Calculated properties

[DFT-PBEsol] magnesium indium oxide (No. 64): enthalpy of formation = -1.85 eV per atom